DFT results

compound	space group	functional	result
RuSb₂Te	Immm, #71	r2SCAN+rVV10	Ru 4d PDOS per atom integrated over occupied states 7.6; band center ε_4d − EF of occupied Ru states -2.42 eV; Sb 5s PDOS per atom integrated over occupied states 1.7; band center ε_5s − EF of occupied Sb states -9.30 eV; Sb 5p PDOS per atom integrated over occupied states 3.2; band center ε_5p − EF of occupied Sb states -3.00 eV
In₃NpCl₆	P2₁/c, #14	r2SCAN+U	absolute value of the spin moment μS at the Np site (SOC included) 3.57 μB; net spin magnetic moment including spin–orbit interaction 3.88 μB per formula unit